According to r²SCAN, a C dangling bond (backed by three C, a C on a Si site of the top layer) with added NH2 near the interface of SiO2 on the polar faces of 4H-SiC (model 4) (1.1 Å into the 4H-SiC from interface 1, the Si face, (0001), of 4H-SiC against SiO2) (remark: one site in one model; shallow levels aren't counted; a lower structure may be missing; the defect moves or rebonds away from this site; its depth differs with its charge) has a thermodynamically stable charge state with E$_F$ at the 4H-SiC valence band maximum of 1 e and a defect charge state with the Fermi level at the conduction band edge of 4H-SiC of 0.00 e.
According to ωB97M-V//ωB97X-D3(BJ), the gas-phase ligand exchange Ti(CH3)I3 + Al(CH3)3 → Ti(CH3)2I2 + Al(CH3)2I (remark: not checked against measurements; the saddle lies below the separated products; a lower saddle may exist) has an enthalpy of activation at 298 K (singlet pathway, from separated reactants) of -7.7 kJ/mol.
At the r²SCAN level, a Ga atom (with a share of the trapped electrons; neighbours O at 1.84, 1.88 and 1.92 Å; nearest metal Zn at 2.53 Å; 1.54 Å from the defect) at an O vacancy (charge 0; the missing O was bonded to 2 Ga and 2 Zn; nearest metals Ga at 1.5 Å, Zn at 1.5 Å, Ga at 1.9 Å, Zn at 2.9 Å and Ga at 3.5 Å) in amorphous Ga-Zn mixed oxide with a molar Ga-to-Zn ratio of 1:2 (remark: not checked against measurements; a learned potential made the glass; with the core hole its sign may differ) shows an initial-state Ga 1s binding energy relative to the average for gallium in the defect-free film of -0.06 eV and an initial-state Ga 1s core-level shift (CLS) from the same atom's binding energy in the pristine structure of 0.09 eV.
At the optB88-vdW//rev-vdW-DF2 level, Ni(C$_2$H$_5$)Cl(ads) on NiAl(100) with Al termination (remark: the same calculation in rev-vdW-DF2 missed its lab check) shows a formation energy w.r.t. Ni(s) + CH$_4$(g) + HCl(g) + H$_2$(g) of -1.78 eV.
At the r2SCAN + defect scattering theory level, C$_{\mathrm{i}}$–V$_{\mathrm{Cu}}$ in orthorhombic Cu$_3$Al (Pmmn) (vacancy on the 4e Cu site, with the a axis shorter than b) (remark: not checked against measurements) shows a Δρ$_0$,avg/c in the dilute limit of 12.9 μΩ cm per at.%, an a-axis residual resistivity per atomic percent in the dilute limit of 10.4 μΩ cm per at.%, a dilute-limit defect resistivity per at.% for current along b of 14.8 μΩ cm per at.% and a dilute-limit defect resistivity per at.% for current along c of 13.5 μΩ cm per at.%.
At the harmonic transition-state theory on r2SCAN+rVV10//rev-vdW-DF2 level, the reaction SiHCl$_3$* → SiHCl$_2$* + Cl* on Ru/Si-terminated CsCl-type RuSi(110) with 16.5 Ru per nm² preadsorbed (0.97 nm² cell) (remark: the same calculation in rev-vdW-DF2 missed its lab check on clean surfaces' barriers; the program warned about an electronic state; an adsorbed state may be short-lived; it may split as it lands; the saddle is mainly another motion than the bond's breaking; further bonds break past the saddle) shows a log10 of the forward rate constant in s⁻¹ at 200 °C of 11.6, a log10 of the forward rate constant in s⁻¹ at 300 °C of 11.8 and a log10 of the forward rate constant in s⁻¹ at 400 °C of 11.9.
At the optB88-vdW//rev-vdW-DF2 level, CH$_3$CH$_2$OH(ads) → CH$_3$CHOH(ads) + H(ads) on Ru(0001) with 1.3 nm⁻² of preadsorbed 1,5-cyclooctadiene (1.59 nm² cell, cod: 1,5-cyclooctadiene) (remark: the same calculation in rev-vdW-DF2 missed its lab check on clean surfaces' barriers) shows an activation energy (E$_a$) relative to the adsorbed reactant state of 0.97 eV and a reverse barrier referenced to the products adsorbed separately of 1.02 eV.
According to r²SCAN, an O atom (bonded to 3 Ga; 2.79 Å from the defect) at an O vacancy (charge +2; the missing O was bonded to 3 Ga; nearest metals Ga at 2.1 Å, Ga at 2.5 Å, Ga at 2.8 Å, Ga at 3.1 Å and Ga at 3.2 Å) in amorphous In-Ga mixed oxide with a molar In-to-Ga ratio of 1:5 (remark: not checked against measurements; a learned potential made the glass; without the cell's charged background, about 0.2 eV higher per unit of positive charge; with the core hole its sign may differ) has an initial-state O 1s binding energy relative to the average for oxygen in the defect-free film of -0.06 eV and an initial-state O 1s core-level shift (CLS) from the same atom's binding energy in the pristine structure of -0.27 eV.
At the DFT-LDA level, antipolar o-HfO$_2$ (Pbca) with 12.5% Sc cation substitution compensated by 3.12% vacancies on the O sublattice (clamped to the polar phase's (001) plane at -2% biaxial strain, in its own lowest orientation, one quasi-random Hf28Sc4O62 cell) (remark: not checked against measurements) shows a shortest cell edge in the pseudocubic setting of 4.887 angstrom, an intermediate pseudo-cubic cell parameter of 5.051 angstrom and a longest edge of the pseudocubic cell of 5.179 angstrom.
At the PBEsol on HSE06 geometries level, Cd$_{\mathrm{Ga}}$–Cd$_{\mathrm{Ga}}$ in gallium phosphide (charge -1, spin 1/2, about C2v symmetry, nucleus: P with 4 Ga at 2.36 to 2.37 Å, 7.72 Å from the atom with the most spin, mean of 2 alike) shows a ∫(ρ↑ − ρ↓) dV over the atom's Voronoi cell of 0.028 electrons.
According to r²SCAN, Zn$_2$SnO$_4$ (P$_{4122}$):Ti_Zn 6.25%, 1.5×10²¹ cm⁻³ (periodic array of neutral dopants, site beside 6 O, at the undoped r2SCAN lattice, site symmetry 2, no spin-orbit coupling) (remark: not checked against measurements) has a VBM shift upon doping, with host-core alignment of -0.093 eV, a band-unfolding weight of the VBM state of 87 %, a titanium character of the valence band edge of 0.2 %, a VBM spin splitting (minority − majority) of 0.001 eV, a dopant-induced CB edge shift (host-core reference) of -0.007 eV and an unfolded spectral weight of the conduction band minimum of 97 %.
According to LAK with a full core hole on r2SCAN geometries, the O atom (of those within 4 Å) whose 1s level changes most at an O vacancy (charge +2) in amorphous InGaZnO4 of low density (5.53 g/cm³) (remark: such values missed their lab check; a learned potential made the glass; some sites include a lasting rearrangement of the glass) has a ΔE$_{onset}$(O K-edge), defect minus pristine at the same atom, mean of 3 sites bonded to 2 In, 1 Ga and 1 Zn of -0.34 eV, a ΔE$_{onset}$(O K-edge), defect minus pristine at the same atom, mean of 4 sites bonded to 1 In, 1 Ga and 1 Zn of -0.22 eV, a ΔE$_{onset}$(O K-edge), defect minus pristine at the same atom, mean of 4 sites bonded to 1 In, 1 Ga and 2 Zn of -0.22 eV, a change in centroid energy of an atom's O K-edge absorption on introducing the defect, average of 33 sites of -0.16 eV, an O K-edge XANES centroid shift vs. the same atom without the defect (min of 33 sites) of -0.63 eV and a highest value over 33 sites of the oxygen K-edge X-ray absorption centroid shift, referenced to the same atom without the defect of 0.51 eV.
According to r²SCAN, an extra O atom in amorphous Ti47N33O20 (in one cell, at the highest saddle of the easiest endless path, with nearby atoms Ti 1.79, Ti 2.11, Ti 2.13 Å away) (remark: a learned potential made the glass; no mode is imaginary here, as the unstable one also moves the host) has a lowest of the three normal-mode frequencies of oxygen in a rigid host of 110 cm⁻¹, a partial-Hessian vibrational frequency (only the O atom displaced, middle of three modes) of 357 cm⁻¹ and a highest of the three local vibrational mode (LVM) frequencies of O in the frozen host of 683 cm⁻¹.
At the rev-vdW-DF2 level, the reaction Ta(N(CH3)2)5(NH2)* + H* → Ta(N(CH3)2)4(NH2)* + HN(CH3)2* on N-terminated ε-TaN(10-11) (remark: this method puts whole depositions too far uphill) shows a reaction energy at infinite separation of the adsorbed species of -1.63 eV.
At the r2SCAN-D4//ωB97X-D3(BJ) level, the gas-phase reaction Hf(CH3O)(MeCp)2(CH3) + B(OH)(OSiH3)2 → Hf(OB(OSiH3)2)(CH3O)(MeCp)2 + CH4 (second reactant: a molecular model of boron's hydroxyl; surface modeled: silica) (remark: not checked against measurements; another of the model's groups binds in the highest saddle, which may lie too low) shows an enthalpy of activation at 298 K (singlet pathway, from separated reactants) of 7.2 kJ/mol.
At the rev-vdW-DF2//r2SCAN+rVV10 level, the reaction O-Cu(dmap)* + HCOOH → O-Cu(O2CH)* + Hdmap (co-reactant's ligand exchange; following O-H* + Cu(dmap)2 → O-Cu(dmap)* + Hdmap; the grafted Cu is bonded to one O and one OH of the surface; dmap = 1-dimethylamino-2-propoxo) on α-cristobalite SiO2(101) with 4.9 single silanols per nm² (1.63 nm² cell) (remark: r2SCAN+rVV10 missed its lab check on barriers; a barrierless path may exist; the reference surface relaxed to a lower form) shows a forward reaction barrier from the adsorbed state of 0.15 eV and a saddle-point energy relative to the separated reactants of -0.68 eV.